DFT results

TiPtSi2 (space group Pmn21), Ge substituting for Si (next to 4 Pt, 3 Si and 3 Ti), 1 in 16; r2SCAN+D3(BJ)-ATM; density of states within about 0.4 eV of the Fermi energy: 0.438 states/eV per atom
monoclinic CoMn2O6 (space group C2/m), 2D form, number of layers: 2; rVV10 (remark: not the ground state); magnetic moment per atom: 0.74 μB per atom
MgPd5Te (space group P4/mmm); DFT-PBEsol; density of states within about 0.4 eV of the Fermi energy: 0.286 states/eV per atom
triclinic Bi2CsBr7 (space group P-1); hybrid DFT (HSE06); lattice constant a: 7.858 angstrom; cell parameter along the b axis: 9.946 angstrom; c-axis lattice parameter: 10.75 angstrom